First-principles data

[r2SCAN+rVV10] BaBi2S4 (P-6, #174): mean Bader charge (Ba) = 1.50 e, mean Bader charge (Bi) = 1.35 e, mean Bader charge (S) = -1.05 e
[r2SCAN+rVV10] TiTeS (P2_1/m, #11): mean Bader charge (Ti) = 1.66 e, mean Bader charge (Te) = -0.65 e, mean Bader charge (S) = -1.01 e
[DFT-r2SCAN] LaNiAl (P2_1/c, #14): mean Bader charge (La) = 1.26 e, mean Bader charge (Ni) = -2.01 e, mean Bader charge (Al) = 0.75 e
[DFT-r2SCAN] HfZr2N3 (P-3m1, #164): mean Bader charge (Hf) = 2.12 e, mean Bader charge (Zr) = 1.93 e, mean Bader charge (N) = -1.99 e